Computed values

CdAg2SiSe2S2 (No. 7) by PET-OMat-S (machine-learned potential) → atomic volume 24.6 Å³/atom
Ta4C3Si (Pmm2) by DFT-PBEsol → density of states N(E) averaged over approximately EF ± 0.2 eV 0.315 states/eV per atom, polycrystalline shear modulus in the Voigt-Reuss-Hill approximation 87.18 GPa, aggregate Young's modulus Y (VRH) 234.1 GPa, Hill-averaged Poisson ratio 0.342, polycrystalline longitudinal elastic wave velocity vl 5.320 km/s, polycrystalline shear wave velocity 2.605 km/s
PdNiPt4Fe6 (No. 139) by DFT-HSE06 → density of states N(E) averaged over approximately EF ± 0.4 eV 0.417 states/eV per atom, spin polarisation of the electronic states near the Fermi level -54.83 %, largest single-site spin moment (m_max) 3.499 μB
SnInCu10 (No. 12) by DFT-PBEsol (remark: doubtful: it relaxed to a cell whose proportions differ from the given one's by over 8%) → atomic volume 12.9 Å³/atom
solid hydrogen peroxide (HO), +0.8% biaxial strain parallel to (110) by rVV10 → ΔE vs. the undeformed cell 0.153 meV/atom, average in-plane stress (σxx + σyy)/2 (tensile > 0) 0.394 GPa
Co4Fe (No. 87) by DFT-PBEsol → density 9.144 g/cm3, ⟨dNN⟩ 2.438 Å, a 5.514 Å, c-axis length 3.483 Å, average Co-site bond length (12 nearest neighbors) 2.464 Å
Al2Mn (No. 191) by DFT-r2SCAN (remark: not the ground state) → density of states N(E) averaged over approximately EF ± 0.4 eV 0.548 states/eV per atom, spin polarisation of the electronic states near the Fermi level -22.78 %, frequency of the highest optical mode at Γ in the computed cell 401.6 cm^-1, largest single-site spin moment (m_max) 3.526 μB
CdAgNaGeSe4 (No. 82) by r2SCAN+D3(BJ)-ATM (remark: doubtful) → directional harmonic mean hole mass ⟨1/mh*⟩⁻¹ 0.379 m₀
Mg2Zn3S4Se (R3m) by r2SCAN+SOC → directional harmonic mean hole mass ⟨1/mh*⟩⁻¹ 0.441 m₀
ordered MgS0.4Se0.6 (No. 44) by DFT-PBEsol → polycrystalline shear wave velocity 2.385 km/s, elastic Debye temperature θD 274.5 K
BeMgSe2 (No. 115) by DFT-r2SCAN (remark: doubtful) → κL,c(300 K) 19.98 W/m·K
K2CdCl2Br2 (I4/mmm) by WC → polycrystalline shear modulus in the Voigt-Reuss-Hill approximation 7.62 GPa, aggregate Young's modulus Y (VRH) 20.23 GPa, single-crystal elastic constant C11 42.88 GPa, single-crystal elastic constant C12 8.21 GPa, single-crystal elastic constant C13 10.08 GPa
BaP2O6 (barium metaphosphate) (No. 162) by PET-MAD-S 1.6 (machine-learned potential) → polycrystalline shear modulus in the Voigt-Reuss-Hill approximation 99.48 GPa, aggregate Young's modulus Y (VRH) 243.4 GPa, single-crystal elastic constant C11 367.0 GPa, single-crystal elastic constant C12 89.94 GPa, single-crystal elastic constant C13 51.03 GPa, single-crystal elastic constant C33 239.5 GPa
Pb6Se4S (No. 5) by PET-OMat-S (machine-learned potential) → heat of formation -0.42 eV atom⁻¹
In2La3Si (No. 164) by MACE-MPA-0 (machine-learned potential) → compression modulus 54 GPa
WSr2CO6 (No. 2) by vdW-DF3-opt1 (remark: doubtful) → conduction-band effective mass 0.37 m₀